Crystal  Space group  Case  Functional  Remark  Result
Ni2GaSi (110) surface  P4/mmm  3.9 Å film  GGA-PBEsol  -  calculated band gap E_g 0.00 eV
MgMnF4  C2/c  (010) surface, 10.8 Å film  GGA-PBEsol  -  E_surf 0.35 J m-2
SrMg2Pt  R3m  -  DFT-LDA  -  average DOS within approximately ±0.2 eV of the Fermi level 0.537 states/eV per atom; mean carrier speed at the Fermi energy 5.982 10⁵ m/s
ScCuSSe  C2/m  (110) surface, 10.7 Å film  r²SCAN  -  E_surf 0.68 J m-2
CeOsSi3  I4mm  -  optB86b-vdW  -  average DOS within approximately ±0.2 eV of the Fermi level 1.020 states/eV per atom
CaZn3Al (100) surface  I4mm  10.4 Å film  SOGGA  -  average DOS within approximately ±0.2 eV of the Fermi level 0.489 states/eV per atom
NaScPb2O6  R3  neutral Sc interstitial, 30-atom cell, from the pure elements  GGA-PBEsol  -  formation energy -5.85 eV
RbLiZnO2  C2/m  -  GGA-PBEsol  without LO-TO splitting  highest Γ-point phonon frequency 590 cm-1
BaAg2SnTe3Se  P1  -  MACE-MPA-0 (machine-learned potential)  -  Debye temperature Θ_D from the average sound velocity 133.1 K
Zr4InTe8  R-3m  neutral C at an interstitial site, 26-atom cell, from the pure elements  optB88-vdW  doubtful: it includes the strain energy of another functional's geometry  formation energy 1.50 eV
W3Mo3Al2 (10-10) surface  R32  6.0 Å film  HISS  -  calculated band gap E_g 0.00 eV
Mn3Co2Te6  R-3  -  PET-OMat-S (machine-learned potential)  -  C44 34.24 GPa; highest phonon frequency at q = 0 for the cell used in the calculation 179.4 cm-1; energy of mixing ΔE_mix (reference states: Co5Te6 and Mn5Te6, both in space group R-3) 21.68 meV/atom; polycrystalline Poisson's ratio ν (Hill average) 0.211; polycrystalline longitudinal sound velocity 3.292 km s⁻¹; polycrystalline transverse sound velocity 1.991 km s⁻¹